{"compound": "tetragonal NaLiIn2O4", "space_group": "I-4, #82", "method": "SCAN+rVV10", "electron effective mass [m_e]": 0.33}
{"compound": "monoclinic MgCu2SiSTe3", "space_group": "Cm, #8", "method": "MACE-MPA-0 (machine-learned potential)", "volume [Å³/atom]": 26.1}
{"compound": "half-Heusler ScAuSn", "space_group": "F-43m", "system": "at 4 GPa", "method": "AM05", "calculated smallest direct gap [eV]": 1.485}
{"compound": "monoclinic In2GaAlP3Sb", "space_group": "Cm, #8", "system": "+2% biaxial strain in (001), no Poisson relaxation", "method": "DFT (r2SCAN)", "remark": "without LO-TO splitting", "highest zone-center phonon [cm-1]": 360}
{"compound": "Y2AgAuTe", "space_group": "P-6m2", "system": "at 1.5 GPa", "method": "TM", "density of states within about 0.2 eV of the Fermi level [states/eV per atom]": 1.027}
{"compound": "cubic MgLaCuGa", "space_group": "F-43m, #216", "method": "DFT (PBEsol)", "volume [Å³/atom]": 20.7}
{"compound": "tetragonal Y2ZnIn", "space_group": "P4/mmm, #123", "system": "-1.2% axial strain in the [001] direction", "method": "DFT (r2SCAN)", "mean transverse strain [%]": 0.433}
{"compound": "Cu2HgSnS4", "space_group": "I-42m", "system": "+2% uniaxial strain along [110]", "method": "N12", "lowest optical phonon at the zone centre (negative if imaginary) [cm⁻¹]": 46.76}